Crystal	Symmetry	System	expt.	Functional	IP [eV]
Fr2SrCdAt6	P21/c	(100) surface	-	r²SCAN+rVV10	5.6
Al2GeO5	C2/c	(10-1) surface	-	DFT-r2SCAN	7.3
(001) Cs2AuBi surface	P42/m	-	-	DFT-r2SCAN	1.7
(001) Ba3LaMo3O12 surface	P-1	-	-	r²SCAN+U	2.9
zinc-blende HgSe	F-43m	(100) surface	HgSe (F-43m): ionisation energy 5.8 eV (photoelectric threshold)	r²SCAN+rVV10	5.5
SrCaSi	Pnma	(100) surface	-	DFT-r2SCAN	2.2
(11-20) AgInS2 surface	R-3m	-	-	DFT-r2SCAN	5.5
Nb3O2Br2F9	P-1	(001) surface	-	r²SCAN+rVV10	7.6
(101) Sr2Al2TiO7 surface	P-421m	-	-	DFT-r2SCAN	5.8
8H-SiC	P63mc	(11-20) surface	SiC (cubic, F-43m): ionisation energy 7 eV (photoemission threshold)	DFT-r2SCAN	5.6
(001) stannite Cu2MgSnS4 surface	-	-	-	r²SCAN+rVV10	5.2
(001) Fr2Te surface	Pnma	-	-	r²SCAN+rVV10	3.0
Cs12Ag2S5	I4/mmm	(107) surface	-	DFT-r2SCAN	1.6
(110) pyrochlore Ca2Ru2O7 surface	-	-	-	DFT-r2SCAN	5.1
Ba3SrAl2Os2O12	Pn-3m	(100) surface	-	DFT-r2SCAN	5.6
(101) Cu2Ni3O5 surface	C2/m	-	-	r²SCAN+U	5.0